Mg6PdAu in I4/mmm / r²SCAN / interband ε2 (0.5 eV) 39 / interband ε2 (0.75 eV) 38 / interband ε2 (1 eV) 48 / interband ε2 (1.25 eV) 36 / interband ε2 (1.5 eV) 32 / interband ε2 (2 eV) 15
InTe in C2/m / r2SCAN+rVV10 / mean Bader basin volume (In) 26.7 Å³ / mean Bader basin volume (Te) 44.2 Å³
hexagonal Al₃Hf₃PtSi₂ in P6̄2m / r²SCAN / mean Bader charge (Hf) 1.42 e / mean Bader charge (Pt) -3.89 e / mean Bader charge (Al) 1.62 e / mean Bader charge (Si) -2.62 e
cooperite (platinous sulfide) / r2SCAN shifted to the HSE06 gap / theoretical onset above band gap 0.48 eV / onset of direct absorption at 10 per μm 2.55 eV / direct absorption at 589 nm 0.95 per μm / efficiency of an ideal solar cell 0.5 μm thick by direct absorption 17.2 %